CdHg5S5Se (P3m1); PET-OMAD-S (machine-learned potential); Voigt–Reuss–Hill shear modulus: 13.84 GPa; E_VRH: 38.40 GPa; C11: 76.16 GPa; C12: 51.23 GPa; C13: 40.78 GPa; C33: 91.77 GPa
MgPb3S4 (C2/m); PET-OMat-S (machine-learned potential); Voigt–Reuss–Hill shear modulus: 27.02 GPa; E_VRH: 68.38 GPa; Poisson's ratio (Hill): 0.265; longitudinal acoustic velocity (polycrystalline average): 3.616 km/s; transverse sound velocity vt of the polycrystalline aggregate: 2.044 km/s; Debye temperature from elastic wave velocities: 232.0 K